Simulation summary

BLYP run on RbKIn2PbSn (No. 44) finished: energy of mixing from Rb2In2PbSn and K2In2PbSn in the P4mm structure = 1.993 meV/atom